{"formula": "WC-type MoP", "xc": "MS1", "mean density of states in a window of roughly ±0.2 eV centred on E_F [states/eV per atom]": 0.371, "mean magnitude of the group velocity on the Fermi surface [10⁵ m/s]": 6.443}